First-principles data

compound & symmetry & theory & density of states at the Fermi level with spin-orbit coupling [per eV per atom] & cohesive energy per atom with spin-orbit coupling (SOC) [eV per atom] \\
\hline
Fe$_3$VTa$_4$ & No. 47 & r2SCAN & 0.86 & 6.10 \\